RbNiHfF7 (space group Cmcm) / DFT (r2SCAN) / computed gap between filled and empty bands at the mesh's k-points, which can be wider than the band gap (0 if under 0.1 eV) 3.07 eV
Zr2Si4C5Ge (space group P3m1) / PET-MAD-S 1.6 (machine-learned potential) (remark: doubtful: it includes the strain energy of another functional's geometry) / energy of formation -0.1 eV/atom